{"formula": "cubic ordered GaSb0.75As0.25(210)", "sg": "#215", "case": "terminated by half a layer of SbAs over Ga", "xc": "r2SCAN+rVV10", "surface formation energy [J/m²]": 0.89}
{"formula": "tetragonal Ti2Ag(103)", "sg": "#139", "case": "terminated by Ti2Ag over Ti2Ag", "xc": "DFT (r2SCAN)", "surface formation energy [J/m²]": 1.87}
{"formula": "MgCu2", "sg": "Fd-3m", "case": "(100) surface, ending in half a plane of Mg over 2 Cu", "xc": "DFT (r2SCAN)", "surface formation energy [J/m²]": 1.43}
{"formula": "orthorhombic Zr2Se(100)", "sg": "#58", "case": "terminated by Se over Zr", "xc": "DFT (r2SCAN)", "surface formation energy [J/m²]": 1.17}
{"formula": "orthorhombic Al2GeO5(100)", "sg": "#63", "case": "terminated by Al2GeO5 over Al2GeO5", "xc": "DFT (r2SCAN)", "surface formation energy [J/m²]": 1.23}
{"formula": "tetragonal MgNiO2(100)", "sg": "#141", "case": "terminated by MgNiO2 over MgNiO2", "xc": "r2SCAN+U", "surface formation energy [J/m²]": 1.12}
{"formula": "monoclinic CuTi2O2(PO4)2(10-2)", "sg": "#14", "case": "terminated by O over O and Ti", "xc": "DFT (r2SCAN)", "surface formation energy [J/m²]": 0.88}
{"formula": "tetragonal In2TeS4(110)", "sg": "#87", "case": "terminated by half a layer of Te over S", "xc": "r2SCAN+rVV10", "surface formation energy [J/m²]": 0.39}
{"formula": "δ-Ni2Al3(01-11)", "case": "terminated by Al over Ni", "xc": "DFT (r2SCAN)", "surface formation energy [J/m²]": 1.84}
{"formula": "tetragonal SrBiS2F(001)", "sg": "#129", "case": "terminated by S over Bi", "xc": "r2SCAN+rVV10", "surface formation energy [J/m²]": 0.28}
{"formula": "LiTa3O8", "sg": "P21/c", "case": "(001) surface, ending in O over O", "xc": "DFT (r2SCAN)", "surface formation energy [J/m²]": 0.95}
{"formula": "tetragonal LaCuSb2(101)", "sg": "#129", "case": "terminated by Sb over CuSb", "xc": "r2SCAN+rVV10", "surface formation energy [J/m²]": 0.94}